DFT results

DFT (PBEsol) gives HoFe₂Sn₂ (space group I4/mmm) a ρ_calc of 8.677 g/cm3, an average nearest-neighbour interatomic distance of 2.691 Å, an a of 4.094 Å, a c-axis length of 11.74 Å and an avg. NN distance at the Fe site (4 neighbors) of 2.560 Å.

Experiment gives Mg3P2 (Ia-3) a formation enthalpy of -464.6 kJ/mol (298 K, relative to white phosphorus). optB86b-vdW gives Mg3P2 (space group Pn-3m) (remark: doubtful: it includes the strain energy of another functional's geometry) a heat of formation of -0.53 eV per atom.

DFT (PBE) predicts that GeTi2O6 (space group C222) has a mean atomic volume of 19.2 Å3/atom.

DFT (PBE) gives pilsenite (Bi₄Te₃) (space group R3̄m) (under biaxial strain of -3% in the (0001) plane) a strain along the (0001) plane normal of 4.037 %.

SevenNet-0 (machine-learned potential) gives Ag₂AsO₃F (space group C2/c) (-3% [100] uniaxial strain) a mean atomic volume of 15.2 Å3/atom.

rev-vdW-DF2 gives NbTiSe₃Te (space group P3m1) (under biaxial strain of +1.5% in the (0001) plane) a computed band-gap energy of 0.00 eV.

DFT (PBE) gives AuCuSn₂ (space group Pnnm) (+1% [001] uniaxial strain) a near-Fermi-level density of states (DOS, window half-width ≈ 0.2 eV) of 0.335 states/eV per atom, an E_strain of 0.330 meV atom⁻¹ and a uniaxial stress σ (positive in tension) of 0.620 GPa.

DFT (PBE) gives SnGe3Si2N8 (space group Pm) (+2.25% shear strain between [001] and [010]) an average electron effective mass of 0.32 mₑ.

PBE+D3(BJ) predicts that CdPbS₂ (space group P3m1) (using the CdHgS₂ cell parameters) (remark: without LO-TO splitting) has a highest phonon wavenumber at q = 0 (without LO–TO splitting) of 329 cm^-1.

r2SCAN meta-GGA gives ordered TiGe₀.₂₅Si₁.₇₅ (space group C2) (-3.6% [010] uniaxial strain) a near-Fermi-level density of states (DOS, window half-width ≈ 0.4 eV) of 0.326 states/eV per atom.

Experimentally, Pd (Fm-3m) has a longitudinal speed of sound of 4540 m/s (fcc, 293 K), a transverse speed of sound of 1.958 km/s (298 K, quasi-isotropic) and a Debye temperature of 275 K (fcc, calorimetric, approximate). r2SCAN meta-GGA predicts that Pd (space group Fm-3m) has a vL (polycrystal) of 4.537 km/s, a vt (polycrystal) of 1.891 km/s and a θD from the mean sound velocity of 258.3 K.

DFT (PBE) predicts that AgBiO2 (space group R-3m) (remark: doubtful: the gap is so narrow that the bands may be crossed or inverted) has a computed minimum direct band gap of 1.088 eV.

DFT-LDA predicts that ScGaN2 (space group P3m1) (at 3 GPa) has a mean atomic volume of 12.3 Å3/atom.

DFT (PBE) predicts that Y₂ScInN₄ (space group P2/m) (under biaxial strain of -2.4% in the (001) plane) has a computed band-gap energy of 0.70 eV.

r²SCAN+SOC predicts that HfTi5N6 (space group P-31m) (remark: doubtful: it includes the strain energy of another functional's geometry) has a heat of formation of -1.67 eV per atom.

optB88-vdW gives TiTaN₂O (space group Fmmm) a near-Fermi-level density of states (DOS, window half-width ≈ 0.2 eV) of 0.453 states/eV per atom, a spin polarization around the Fermi energy of 89.75 % and a maximum local spin moment of 0.922 μB.

PW91 gives Na₂MgMn₃O₈ (space group R3̄m) a maximum local spin moment of 2.793 μB.

PBE0@PBE gives Mg2ZnO3 (space group I4/mmm) (+1.6% uniaxial strain along [100]) a computed minimum direct band gap of 5.644 eV.

SevenNet-l3i5 (machine-learned potential) predicts that MnCu₇Bi₄ (space group Amm2) (remark: doubtful: it relaxed to a cell whose proportions differ from the given one's by over 8%; without LO-TO splitting) has a highest phonon wavenumber at q = 0 (without LO–TO splitting) of 199 cm^-1.

DFT (PBEsol) predicts that Ti2RhAl3 (space group Pmm2) has a computed band-gap energy of 0.00 eV.

DFT (PBE) gives AlGaZnO₄ (space group R3m) (+1.5% [112̄0] uniaxial strain) an E_strain of 0.878 meV atom⁻¹ and a uniaxial stress σ (positive in tension) of 1.859 GPa.

HSE06 hybrid DFT predicts that InMnO3 (space group P63/mmc) (-0.8% biaxial strain in the (0001) plane) (remark: not the ground state) has a net spin moment of 0.80 μB per atom.

PBE+SOC gives HfMoCN (space group P3m1) a computed band-gap energy of 0.00 eV.

DFT (PBE) predicts that GeSi₅C₆ (space group P3m1) (under 2 GPa) has a mean atomic volume of 10.7 Å3/atom.